Formula & Symmetry & Case & Theory & Result \\
\hline
HfTa$_{3}$C$_{4}$ & Cmmm, No. 65 & neutral point defect V$_{Hf}$, 32-atom cell & DFT-HSE06 & electronic density of states near the Fermi level (within about 0.4 eV) 0.196 states/eV per atom \\
MnFe3 & P63/mmc & Ru substituting for Fe, 1 in 18 & TASK & electronic density of states near the Fermi level (within about 0.4 eV) 0.845 states/eV per atom; DOS spin polarization near E$_{F}$ -51.92 %; total magnetic moment per cell 66.99 μ_B; maximum local spin moment 3.355 μ_B \\
Sr$_{2}$Ag$_{2}$PBi & P3m1, No. 156 & neutral point defect V$_{Sr}$ (site 2 of 2), 24-atom cell & DFT-HSE06 & electronic density of states near the Fermi level (within about 0.4 eV) 0.183 states/eV per atom \\
4Hb-TaSe2 & P63/mmc & - & HSE06+D3(BJ) & electronic density of states near the Fermi level (within about 0.4 eV) 0.452 states/eV per atom \\
ScNi$_{6}$P$_{4}$ & P-6m2, No. 187 & neutral point defect V$_{Ni}$ (11-fold site), 33-atom cell & HISS & electronic density of states near the Fermi level (within about 0.4 eV) 0.267 states/eV per atom \\
AgCu$_{4}$Sn & F-43m, No. 216 & neutral point defect V$_{Cu}$, 24-atom cell & MS-PBEl & electronic density of states near the Fermi level (within about 0.4 eV) 0.378 states/eV per atom \\
WTi$_{2}$VC$_{4}$ & R-3m, No. 166 & - & DFT-r2SCAN & electronic density of states near the Fermi level (within about 0.4 eV) 0.358 states/eV per atom \\
NbRu$_{3}$Ge$_{2}$ & P4/mmm, No. 123 & neutral point defect Ge$_{Nb}$, 24-atom cell & DFT-r2SCAN & electronic density of states near the Fermi level (within about 0.4 eV) 0.400 states/eV per atom \\
FeCo2Pd2 & Cm & - & DFT-r2SCAN & electronic density of states near the Fermi level (within about 0.4 eV) 0.813 states/eV per atom; DOS spin polarization near E$_{F}$ -65.48 %; maximum local spin moment 3.068 μ_B \\
Hf3PtCu2Zn3 & P-62m & Cd substituting for Zn, 16.7% Cd & DFT (LDA) & electronic density of states near the Fermi level (within about 0.4 eV) 0.714 states/eV per atom \\
Y$_{5}$As$_{3}$ & P6$_{3}$/mcm, No. 193 & point defect Sc$_{Y}$ (15-fold site), 1 in 20 & DFT-r2SCAN & electronic density of states near the Fermi level (within about 0.4 eV) 0.667 states/eV per atom \\
W2Ru5Ir & I4/mmm & Cu substituting for Ir, 1 in 4 & HSE12s & electronic density of states near the Fermi level (within about 0.4 eV) 0.582 states/eV per atom \\